We ran r²SCAN+rVV10 on the reaction O-H* + HfCl4 → O-HfCl3* + HCl at a full inhibitor layer of pyridine (bound by pyridine + H* → C5H6N*; 1.4 per nm²), less one molecule per cell, on amorphous TiO2 with 4.1 OH/nm² (1.46 nm² cell) (remark: one patch of a glass that a learned potential made) and found that its Bader charge of the reacting H atom at the transition state is 0.47 e, its Bader charge of the reacting Hf atom at the transition state is 2.54 e and its Bader charge of the reacting Cl atom at the transition state is -0.52 e. We ran r²SCAN on the Li_i defect in ZnO (charge +1, atom: Zn with 4 O at 1.90 to 2.05 Å and 1 Li at 2.40 Å, 2.4 Å from the defect) and found that its Bader charge of Zn (ground state) is 1.25 e and its change in the Bader charge of Zn (from the perfect crystal) is -0.02 e. We ran r²SCAN+rVV10 on a free-standing (110) film of 8 cation layers cut from polar orthorhombic (Pca21) HfO2 (polar axis c, with 3 H2O taken up on each face per 36 Å² cell) (remark: not checked against measurements) and found that its effective coordination number in cation layer 1 (counted from the surface, mean of both faces) is 6.7, its effective coordination number in cation layer 2 (counted from the surface, mean of both faces) is 6.6, its effective coordination number in cation layer 3 (counted from the surface, mean of both faces) is 6.8 and its effective coordination number in cation layer 4 (counted from the surface, mean of both faces) is 6.8. We ran binary-encounter-Bethe (BEB) theory on Hartree-Fock orbitals with an ωB97M-V threshold on gaseous FeBr(CO)4 (name: bromotetracarbonyliron) (remark: not checked against measurements; Hartree-Fock's electronic state may differ from DFT's) and found that its total electron-impact ionization cross section at 10 eV is 0.126 Å², its total electron-impact ionization cross section at 12 eV is 0.755 Å², its total electron-impact ionization cross section at 15 eV is 2.08 Å², its total electron-impact ionization cross section at 20 eV is 4.36 Å², its total electron-impact ionization cross section at 30 eV is 9.22 Å² and its total electron-impact ionization cross section at 50 eV is 14.0 Å². We ran ωB97M-V//ωB97X-D3(BJ) on the gas-phase ion-pair formation e⁻ + As(OMe)3 → As(OMe)2⁺ + OCH3⁻ + e⁻ (remark: not checked against measurements) and found that its thermochemical threshold energy at 0 K is 8.72 eV. We ran ωB97M-V//ωB97X-D3(BJ) on gaseous Ge(vinyl)⁻ (triplet, anion of: vinylgermanium) (remark: the singlet is spin-contaminated, so the true gap is probably about twice this) and found that its electronic energy of the singlet relative to the triplet is 0.20 eV. When CHC adlayer on the Si-terminated CoSi2 (111) facet (1.12 nm² cell) is calculated with RPBE//rev-vdW-DF2 (remark: not checked against measurements; the surface itself rearranges; may be far too high, as forms that rebuild the surface were set aside), the mean formation energy per adsorbate (15.2 per nm², against CH4(g) and H2(g)) is 4.75 eV. We ran harmonic transition-state theory on rev-vdW-DF2 on the reaction Ru(EtCp)(dmpd)* → Ru(cyclo[C(CHCH3)CHCHCHCH])(dmpd)* + H* on Ru(0001) precovered with 5.0 O per nm² (1.59 nm² cell, dmpd: 2,4-dimethylpentadienyl) (remark: this method missed its lab check on clean surfaces' barriers; the barrier may be too high, as the path starts above the reactants' lowest state; any barrier to entering the layer is left out; may be too fast, as any rise to the separated fragments isn't counted) and found that its log10 of the reaction probability per collision from the gas (300 °C, if the layer doesn't block it) is 0.0. We ran r²SCAN on HSE06 geometries on the Ti_Sn defect in cassiterite (SnO2) (charge +1, spin 1/2, about C2v symmetry, nucleus: O with 2 Sn at 2.20 Å and 1 Ti at 2.21 Å, with the most spin) and found that its quadrupole coupling eQVzz/h of ¹⁷O is -8.68 MHz and its net spin on the atom (in its Voronoi cell) is 0.684 electrons. We ran HSE06 on an O atom (bonded to 1 Si at 1.64 Å and 2 Hf at 2.07 to 2.31 Å; 1.4 Å into the amorphous HfO2 from the SiO2/HfO2 interface nearest the channel's upper face) in a stack of Al-incorporated HfO2/SiO2 on Si(001) (remark: one small model of the interface) and found that its intrinsic-atomic-orbital (IAO) charge of O (ground state) is -0.86 e. When a surface Ni atom (bonded to 6 Al and 4 Ni, and to Al of the adsorbate; 0.2 Å below the adsorbate-free surface's top heavy atom) beside intact adsorbed AlCl3 on clean NiAl(110) surface (coverage 1.08 per nm²) is calculated with RPBE ΔSCF on r²SCAN+rVV10 geometries (remark: its lab check passed, but had no case like this), the core-level Ni 2p3/2 binding energy (from the Fermi level, calibrated to one measured line) is 853.20 eV and the core-level Ni 2p3/2 binding-energy shift (relative to the substrate's own line) is 0.32 eV. We ran r²SCAN on an In atom (bonded to 5 O; 3.40 Å from the defect) at an O vacancy (charge 0; the missing O was bonded to 1 In, 1 Ga and 1 Zn; nearest metals Ga at 1.7 Å, Zn at 1.8 Å, In at 2.4 Å, Zn at 3.2 Å and In at 3.4 Å) in amorphous form of InGaZnO4 (remark: such values missed their lab check, which had only other elements; a learned potential made the glass) and found that its quadrupole coupling C_Q of ¹¹⁵In is 258 MHz and its field-gradient asymmetry η is 0.29. When the solid phase of Mn(CO)5Cl (molecular crystal, space group Pnma, 4 formula units per primitive cell) is calculated with rev-vdW-DF2, the mean Mn-Cl bond length is 2.389 Å, the mean Mn-C bond length is 1.845 Å, the shortest intermolecular O-C contact is 3.10 Å, the shortest intermolecular Cl-C contact is 3.51 Å, the shortest intermolecular O-O contact is 3.03 Å and the shortest intermolecular Mn-Cl contact is 4.19 Å. We ran HSE06 (relaxed in HSE06) on the +2 charge state of the peroxide created when holes self-trap in amorphous 3:2:1 In-Ga-Zn oxide (on atoms within a few Å of an O site at the top of the valence band, originally bonded to Zn at 1.90 Å, Ga at 1.90 Å, Zn at 1.97 Å, In at 2.18 Å) (remark: a learned potential made the glass; not checked against measurements, and a related check on crystals missed; one site in one model) and found that its transition level below conduction band (+2/0) is 1.54 eV and its transition level above valence band (+2/0) is 0.89 eV. We ran r²SCAN with HSE06 band edges on the Al_B defect in zinc-blende BAs (with the pure elements as reservoirs) (remark: not checked against measurements) and found that its formation energy with Fermi level in mid gap is 1.05 eV and its most stable charge with Fermi level in mid gap is 0.00 e. When the aqueous oxidation of the Si-H bond of SiH3-H by H2O2 (3 further explicit waters, etchant at 1 mol/L, one-step oxidation) is calculated with ωB97M-V/C-PCM//B3LYP-D4 (remark: this method missed its lab check; the change with temperature is unreliable), the log10 of the Eyring rate per bond in s⁻¹ (80 °C, 1 mol/L of etchant) is -9.5. We ran B2GP-PLYP-D3(BJ)//ωB97X-D3(BJ) on the gas-phase dissociative electron attachment e⁻ + TaClBr4 → TaClBr3 + Br⁻ (remark: not checked against measurements) and found that its thermochemical threshold energy at 0 K is -0.17 eV. We ran optB88-vdW//rev-vdW-DF2 on POF3* → PF3* + O* on Ir(111) at a PF3 precoverage of 2.9 nm⁻² (1.03 nm² cell) (remark: the same calculation in rev-vdW-DF2 missed its lab check on clean surfaces' barriers) and found that its activation barrier from the adsorbed reactant is 0.04 eV, its reverse activation barrier from the separately adsorbed products is 0.74 eV and its energy of the transition state less that on the clean surface, both relative to the gas is -0.14 eV. We ran LAK on r²SCAN geometries on a Zn atom (bonded to 4 O; 2.71 Å from the defect) at interstitial H (charge +1; as a hydroxyl; nearest metals Zn at 2.5 Å, Zn at 2.6 Å, Zn at 2.6 Å, Zn at 2.7 Å and Zn at 2.7 Å) in a-In-Zn-O (cation ratio In:Zn = 1:1) (remark: such values missed their lab check; a learned potential made the glass; the structure isn't a minimum in HSE06; includes a lasting rearrangement of the glass) and found that its quadrupole coupling C_Q of ⁶⁷Zn is 21.2 MHz. When an O atom (bonded to 4 Zn; 2.83 Å from the defect) at an O vacancy holding one H (charge -1; as H on metal; the missing O was bonded to 4 Zn; nearest metals Zn at 1.8 Å, Zn at 1.8 Å, Zn at 2.2 Å, Zn at 2.7 Å and Zn at 3.3 Å) in amorphous Ga-Zn oxide (Ga:Zn = 1:5) is calculated with HSE06 on r²SCAN geometries (remark: such values missed their lab check; a learned potential made the glass; metals trap two of the electrons, and in HSE06 such forms are almost never as stable as charge +1; the sign means little, as η is near 1), the quadrupole coupling C_Q of ¹⁷O is -2.27 MHz. We ran HSE06 ΔSCF on r²SCAN geometries on a vacancy of Si next to interstitial H in zinc-blende SiGe [F-43m] (an ordered alloy, charge +1, atom: Ge with 1 H at 1.54 Å and 3 Si at 2.39 Å, 1.5 Å from the defect) (remark: such values missed their lab check; one k-point can split like atoms by about 0.3 eV) and found that its core-level Ge 2p binding-energy shift (relative to the perfect crystal) is 0.07 eV. When the first intermediate in the aqueous cleavage of the Si-O bond of Si(OSiH3)2(OH)-OSiH3 (a cluster model of SiO2) by water (helped by F⁻) (3 further explicit waters, etchant at 1 mol/L, associative path; at this point: adduct) is calculated with ωB97M-V/SMD//B3LYP-D4, the Si-O Wiberg bond order (bond to the leaving group) is 0.56, the intrinsic atomic orbital charge on the central Si is 1.86 e and the intrinsic atomic orbital charge on the leaving O is -1.02 e. We ran ωB97M-V//ωB97X-D3(BJ) on the product complex of the vapor-phase ligand redistribution WOCl4 + AlI3 → WOCl3I + AlClI2 (singlet) (remark: not checked against measurements) and found that its enthalpy at 298 K relative to the separated reactants is -82.5 kJ/mol. When rhodium on the copper sublattice at the γus configuration for (111) slip by 1/6[11-2] in Cu [Fm-3m] is calculated with RPBE on r²SCAN geometries (remark: not checked against measurements), the segregation energy (on the site nearest the fault plane, negative if bound) is 0.008 eV and the segregation energy (on the lowest site near the fault, negative if bound) is -0.005 eV.